Calculated properties

amorphous SiO$_{2}$ film surface with an areal OH density of 4.1/nm², reaction O-[C4H12NSi]* + Ta(NMe2)5 → O-Ta(NMe2)4* + [C4H12NSi]NMe2 (Ta(NMe2)5 = pentakis(dimethylamido)tantalum) at a full inhibitor layer of bis(dimethylamino)dimethylsilane (bound by SiMe2(NMe2)2 + H* → SiC4H12N* + C2H7N; 2.1 per nm²), less one molecule per cell,, 1.45 nm² cell, gas at 10 Pa; transition-state theory on optB88-vdW//r2SCAN+rVV10 (remark: not checked against measurements; from a constrained structure, not a true saddle; one patch of a glass that a learned potential made; the reference layer relaxed to a lower form; the slab has a lower form; with estimated vibrations); log10 of the net rate per site in s⁻¹, ignoring competing reactions (150 °C) -10.3; log10 of the net rate per site in s⁻¹, ignoring competing reactions (250 °C) -8.6; log10 of the net rate per site in s⁻¹, ignoring competing reactions (350 °C) -7.5
gaseous NiCl2(NMe3)⁺, quartet, in loosely held pieces, cation of: dichloro(trimethylamine)nickel; r2SCAN-D4//ωB97X-D3(BJ) (remark: the doublet is spin-contaminated, so the true gap may differ much); electronic energy of the doublet relative to the quartet 0.58 eV
the gas-phase dissociative ionization e⁻ + TaEtCl3 → TaEtCl2 + Cl⁺ + 2 e⁻; PBE0-D3(BJ)//ωB97X-D3(BJ) (remark: not checked against measurements; a ground state's spin is unsure); thermochemical threshold energy at 0 K 17.63 eV
polar orthorhombic (Pca21) ZrO$_{2}$ with La on 6.25% of the cation sites and Nb on 6.25% of the cation sites, stress-free, one quasi-random Zr28La2Nb2O64 cell, single domain, axis 1 the long one and 3 along the polarization as counted from fluorite; r2SCAN (remark: not checked against measurements); elastic constant C11 302 GPa; elastic constant C22 366 GPa; elastic constant C33 355 GPa; elastic constant C23 123 GPa; elastic constant C13 90 GPa; elastic constant C12 118 GPa
amorphous InGaZnO4 of low density (5.53 g/cm³), O atom (bonded to 1 In, 2 Ga and 1 Zn; 3.05 Å from the defect) at interstitial H (charge -1; as H on metal; nearest metals Zn at 1.6 Å, Zn at 2.0 Å, Zn at 2.6 Å, Ga at 3.1 Å and Ga at 3.2 Å); r2SCAN (remark: such values missed their lab check; a learned potential made the glass; usually not the lowest form at this charge; the sign means little, as η is near 1); quadrupole coupling C_Q of ¹⁷O -3.37 MHz; field-gradient asymmetry η 1
amorphous Ga-Zn oxide (Ga:Zn = 1:5), O atom (bonded to 2 Ga and 1 Zn; 3.55 Å from the defect) at an O vacancy (charge +2; the missing O was bonded to 1 Ga and 2 Zn; nearest metals Zn at 2.3 Å, Zn at 2.6 Å, Zn at 2.7 Å, Zn at 2.7 Å and Ga at 3.1 Å); r2SCAN (remark: not checked against measurements; a learned potential made the glass; includes a lasting rearrangement of the glass; without the cell's charged background, about 0.2 eV higher per unit of positive charge; with the core hole its sign may differ); initial-state O 1s binding-energy shift (relative to its element's mean in the defect-free film) 0.50 eV; initial-state O 1s binding-energy shift (relative to the same atom without the defect) 0.30 eV
adsorbed Co monomer on Cu(111) stretched biaxially by 3%; r2SCAN+rVV10; distance to the nearest Cu atom (at its lowest site) 2.37 Å; height above the clean surface's outermost atom (at its lowest site) 1.78 Å; Bader charge (at its lowest site) 0.18 e; magnitude of its Hirshfeld spin moment (at its lowest site) 2.14 μB; energy in the hcp hollow less that in the fcc hollow 0.007 eV
diamond cubic Si (Fd-3m), As on Si's site next to a vacancy of Si, charge +1; r2SCAN (remark: such values missed their lab check; one k-point can split like atoms by about 0.3 eV; the frozen core may make Si's shifts 10 to 20% too large); initial-state Si 2p binding-energy shift from the perfect crystal (mean over 3 atoms 2.9 Å from the defect's centre) 0.74 eV; initial-state Si 2p binding-energy shift from the perfect crystal (mean over 3 atoms 3.0 Å from the defect's centre) 0.44 eV; initial-state Si 2p binding-energy shift from the perfect crystal (mean over 6 atoms 3.9 Å from the defect's centre) 0.36 eV; initial-state Si 2p binding-energy shift from the perfect crystal (mean over 3 atoms 4.0 Å from the defect's centre) 0.20 eV
the gas-phase reaction Zr(NMe2)3(OiPr) → Zr(NMe2)3 + OiPr; a collision-limit estimate on r2SCAN-D4//PBE0-D3(BJ) (remark: not checked against measurements); log10 of an upper bound on the high-pressure rate constant in s⁻¹ (200 °C) -32.4; log10 of an upper bound on the high-pressure rate constant in s⁻¹ (300 °C) -23.3; log10 of an upper bound on the high-pressure rate constant in s⁻¹ (400 °C) -17.0
an O vacancy with added 2 H near the interface of amorphous Al2O3 on bixbyite In2O3(001), 0.0 Å into the bixbyite In2O3 from interface 1; r2SCAN (remark: one site in one model; shallow levels aren't counted; the passivant doesn't stay bonded at the defect; a nearby site is lower; a lower state of another sort isn't counted; its depth differs with its charge); stable charge with the Fermi level at the VBM of bixbyite In2O3 4 e; stable charge with the Fermi level at the CBM of bixbyite In2O3 2 e
OH-terminated m-HfO$_{2}$($\bar{1}$11) (terminal OH: 2.3 nm⁻², bridging OH: 2.3 nm⁻²), Hf atom (in C2H7HfO3; bonded to 3 O, and to 2 O of the surface) of the adsorbed product of the step O-Hf(OMe)3* + H2O → O-Hf(OH)(OMe)2* + MeOH (earlier: Hf(OMe)4 monomer binds at O-H and loses OMe as MeOH), coverage 0.76 per nm²; PBEsol ΔSCF on r2SCAN+rVV10 geometries (remark: not checked against measurements; the product may have lower forms; less sure for a transition metal in a compound); core-level Hf 4f7/2 binding-energy shift (relative to Hf bonded to 4 O in gaseous Hf(OMe)4) -0.06 eV
lone W atom on free-standing graphene with a N–O alternately co-doped double vacancy (4 rim atoms substituted); rev-vdW-DF2 on r2SCAN+rVV10 geometries (remark: the same calculation in r2SCAN+rVV10 missed its lab check); energy relative to the free atom (at the transition state for passing through) -3.48 eV; energy relative to an adatom on the pristine sheet (at the transition state for passing through) -2.80 eV
amorphous Al$_{2}$O$_{3}$ film surface with an areal OH density of 7.2/nm², reaction O-[C4H12NSi]* + Ru(EtCp)2 → O-Ru(EtCp)* + [C4H12NSi]EtCp (Ru(EtCp)2 = bis(ethylcyclopentadienyl)ruthenium) at a full inhibitor layer of bis(dimethylamino)dimethylsilane (bound by SiMe2(NMe2)2 + H* → SiC4H12N* + C2H7N; 1.8 per nm²), less one molecule per cell,, 1.11 nm² cell, gas at 10 Pa; transition-state theory on optB88-vdW//r2SCAN+rVV10 (remark: not checked against measurements; a higher saddle may lie on the way; from a constrained structure, not a true saddle; one patch of a glass that a learned potential made; the slab has a lower form; with estimated vibrations); log10 of the net rate per site in s⁻¹, ignoring competing reactions (150 °C) -39.9; log10 of the net rate per site in s⁻¹, ignoring competing reactions (250 °C) -30.1; log10 of the net rate per site in s⁻¹, ignoring competing reactions (350 °C) -24.7
the reaction CCCC* → CCC* + C* on Ru(0001); RPBE//rev-vdW-DF2; activation barrier from the adsorbed reactant 1.06 eV
decomposition of surface-bound CH$_{3}$CHO to surface-bound CH$_{3}$CO and hydrogen adatom on Ir(111); rev-vdW-DF2 (remark: this method missed its lab check; the saddle is mainly another motion than the bond's breaking); activation barrier from the adsorbed reactant 0.14 eV; energy of the transition state relative to the gas-phase reactant -0.78 eV
gas-phase reaction Fe(mmp)2 → Fe(mmp) + mmp, mmp: 1-methoxy-2-methyl-2-propoxo; PBE0-D3(BJ) (remark: not checked against measurements); bond dissociation enthalpy at 298 K 423.3 kJ/mol; reaction entropy at 298 K and 1 bar 208 J/(mol K)